Calculated properties

RPBE on rescaled r2SCAN geometries predicts that I trapped at a vacancy of Co in CoSi (P213) (I coordinated by 6 Co and 7 Si, one Si displaced from its lattice site onto the Co sublattice) (remark: not checked against measurements; the small cell strains the interstitial, raising its energy) has a vacancy trapping energy of interstitial iodine neglecting zero-point energy (positive when trapping is favorable) of 3.27 eV and a vacancy trap binding energy for the iodine interstitial (attraction positive, r2SCAN ZPVE included) of 3.26 eV.